We ran LAK + Landauer transport on Cl at the Σ11 (113)[1-10] symmetric tilt grain boundary in fcc Cu (substitutional at Cu site, 1.18 solute atoms/nm²) (remark: the same calculation in r2SCAN missed its lab check on pure metals' clean boundaries; may not be converged) and found that its increase in resistance-area product over the clean boundary is 0.173 fΩ m², its ASR (area-specific resistance) is 0.240 fΩ m², its R̄ is 21.4 % and its Landauer G/A is 0.8893 ×10¹⁵ S/m².